monoclinic Sr2Bi2O2S3 [C2/m] by DFT (r2SCAN) => static k value 50.1
tetragonal RbMg4Bi3 [P4/mmm] by DFT (r2SCAN) => ρ_calc 5.122 g/cc, average nearest-neighbor distance ⟨dNN⟩ 3.056 Å, lattice parameter a 4.791 Å, average Bi-site bond length (first coordination sphere) 2.966 Å